We ran LDA (VWN) on a Cu3Pt2(110) slab [P4_2/m, No. 84] (slab thickness = 8.2 Å) and found that its electronic DOS in a window of about ±0.2 eV centered on the Fermi energy is 0.642 states/eV per atom.